{"formula": "TlLuSe2", "sg": "R-3m, rhombohedral", "xc": "rev-vdW-DF2", "volume [Å³/atom]": 27.7}
{"formula": "α-aluminium orthophosphate", "xc": "diffusion Monte Carlo on cohesion (with LDA's fixed nodes, against r²SCAN)", "correction by diffusion Monte Carlo to the cohesive energy [eV per atom]": 0.04}